rutile TiO2, (111) film at +1% biaxial strain, space group C2/c by LDA (remark: not checked against measurements; its symmetry isn't settled) -> strain energy relative to the unstrained cell 8.3 meV per formula unit, avg. in-plane stress (tensile +, compressive −) 4.1 GPa